tetragonal InTe (I4/mcm), +1.6% uniaxial strain along [001]
functional: PBEsol
reflectance at 589 nm: 53.44 %
refractive index at 589 nm: 5.298
extinction coefficient at 589 nm: 2.419
refractive index at 193 nm: 0.897
extinction coefficient at 193 nm: 2.095

lithium barium orthosilicate (I-42m), -2% isotropic strain within the (100) plane
functional: G0W0+BSE
reflectance at 589 nm: 8.148 %
refractive index at 589 nm: 1.799

Ba2CuFeO3S (P4/nmm), -1.2% isotropic strain within the (100) plane
functional: r2SCAN
reflectance at 589 nm: 20.42 %
refractive index at 589 nm: 2.641
extinction coefficient at 589 nm: 0.130
refractive index at 193 nm: 2.015
extinction coefficient at 193 nm: 0.945

titanium monoselenide (Pnma), -1.2% isotropic strain within the (001) plane
functional: LAK
reflectance at 589 nm: 47.14 %
refractive index at 589 nm: 2.920
extinction coefficient at 589 nm: 2.594
refractive index at 193 nm: 2.253
extinction coefficient at 193 nm: 2.023

ZrPd5Ag2 (I4/mmm)
functional: r2SCAN
reflectance at 589 nm: 59.33 %
refractive index at 589 nm: 4.054
extinction coefficient at 589 nm: 3.785
extinction coefficient at 193 nm: 1.790

HfZrI4Cl2 (C2), -1% biaxial strain in the (001) plane
functional: rev-vdW-DF2
reflectance at 589 nm: 15.20 %
refractive index at 589 nm: 2.276
extinction coefficient at 589 nm: 0.071
refractive index at 193 nm: 2.239
extinction coefficient at 193 nm: 1.244

KHSe (Cc)
functional: HSE06
reflectance at 589 nm: 6.038 %
refractive index at 589 nm: 1.652
extinction coefficient at 589 nm: 0.000
refractive index at 193 nm: 2.150
extinction coefficient at 193 nm: 0.777

Pb3Se4 (Pbam)
functional: TPSS
reflectance at 589 nm: 34.18 %
refractive index at 589 nm: 3.607
extinction coefficient at 589 nm: 0.833
refractive index at 193 nm: 0.935
extinction coefficient at 193 nm: 1.805

FrKLuAgCl6 (F-43m)
functional: HSE06+BSE
reflectance at 589 nm: 8.650 %
refractive index at 589 nm: 1.833

MgSiO3 post-perovskite (Cmcm), at 3 GPa
functional: PBEsol
reflectance at 589 nm: 9.067 %
refractive index at 589 nm: 1.862
extinction coefficient at 589 nm: 0.000
refractive index at 193 nm: 2.090
extinction coefficient at 193 nm: 0.150
expt.: MgSiO3 (enstatite) at ambient pressure: refractive index 1.65 (approximate average index)

MgCu5Sn (P4/mmm)
functional: PBEsol
reflectance at 589 nm: 78.42 %
refractive index at 589 nm: 1.080
extinction coefficient at 589 nm: 3.961
refractive index at 193 nm: 0.819
extinction coefficient at 193 nm: 1.806
lowest optical phonon at the zone centre (negative if imaginary): 82.34 cm⁻¹

GaBi5 (C2/c), P = 6 GPa
functional: rev-vdW-DF2
reflectance at 589 nm: 78.08 %
refractive index at 589 nm: 2.354
extinction coefficient at 589 nm: 5.631
refractive index at 193 nm: 0.358
extinction coefficient at 193 nm: 2.202

AuAg2Te2 (C2/m), -2.4% biaxial strain in the (010) plane
functional: PBEsol
reflectance at 589 nm: 57.64 %
refractive index at 589 nm: 2.699
extinction coefficient at 589 nm: 3.436
refractive index at 193 nm: 1.185
extinction coefficient at 193 nm: 1.820

V2MoPb (Ama2)
functional: SCAN
reflectance at 589 nm: 61.41 %
refractive index at 589 nm: 3.825
extinction coefficient at 589 nm: 4.045
refractive index at 193 nm: 1.941
extinction coefficient at 193 nm: 2.212

Hf3Ru (Pm-3n), in the unit cell of Nb3Ru
functional: r2SCAN
reflectance at 589 nm: 57.97 %
refractive index at 589 nm: 3.908
extinction coefficient at 589 nm: 3.619
refractive index at 193 nm: 1.939
extinction coefficient at 193 nm: 1.818

Co2PdGeSi2 (P4/mmm), P = 12 GPa
functional: PBEsol
reflectance at 589 nm: 50.06 %
refractive index at 589 nm: 2.441
extinction coefficient at 589 nm: 2.777
refractive index at 193 nm: 2.748
extinction coefficient at 193 nm: 2.606